Q: What does HSE06 give for the (001) surface of BaTi6O13 (P-1) (ending in 2 O over Ti, from the bulk band edges)?
A: The ionization potential is 8.22 eV.

Q: What does HSE06 give for the (100) surface plane of Sr$_2$MnSi$_2$O$_7$ (P$\bar{4}$2$_1$m, No. 113) (top layer O, then Sr, from the bulk band edges)?
A: The ionization potential is 6.29 eV.

Q: What does HSE06 give for the (101) surface plane of BeSiP$_2$ (I$\bar{4}$2d, No. 122) (top layer a half layer of P, then Be, from the bulk band edges)?
A: The ionization potential is 5.54 eV.

Task: estimate the r2SCAN+rVV10 result for the (010) surface plane of HgZn$_3$Se$_4$ (Pmn2$_1$, No. 31) (top layer Zn$_2$Se$_2$, then Se, from the bulk band edges).
Answer: ionization potential 5.86 eV

Task: estimate the HSE06 result for the (100) surface plane of Ca$_3$C$_3$Cl$_2$ (Cmcm, No. 63) (top layer Ca$_3$C$_3$Cl$_2$, then Ca$_3$C$_3$Cl$_2$, from the bulk band edges).
Answer: ionization potential 4.20 eV

Task: estimate the r2SCAN+rVV10 result for the (001) surface plane of Ge$_3$SeS$_2$ (P2$_1$/m, No. 11) (top layer S, then Ge, from the bulk band edges).
Answer: ionization potential 5.02 eV

Task: estimate the r²SCAN result for the (011) surface plane of CuMnCrO$_4$ (Imma, No. 74) (top layer Cu, then 3 O, from the bulk band edges).
Answer: ionization potential 5.95 eV

Q: What does r²SCAN give for the (001) surface plane of CaAl$_4$O$_7$ (C2/c, No. 15) (top layer 2 O, then O, from the bulk band edges)?
A: The ionization potential is 8.00 eV.

Q: What does r²SCAN give for the (10$\bar{1}$1) surface plane of Cu$_3$VTe$_3$Se (R3m, No. 160) (top layer a half layer of Cu, then Te, from the bulk band edges)?
A: The ionization potential is 4.35 eV.

Q: What does HSE06 give for the (001) surface plane of Y$_2$Mo$_3$O$_{12}$ (Pba2, No. 32) (top layer O, then Mo and 2 O, from the bulk band edges)?
A: The ionization potential is 9.83 eV.

Q: What does HSE06 give for the (10$\bar{4}$) surface plane of beta-CaAlF$_5$ (top layer 2 F, then CaAlF, from the bulk band edges)?
A: The ionization potential is 9.88 eV.

Q: What does r2SCAN+U give for a (110) slab of Fe1 Mg1 O6 Si2 (C2/c, No. 15) (top layer O, then Fe, from the bulk band edges)?
A: The ionization potential is 5.83 eV.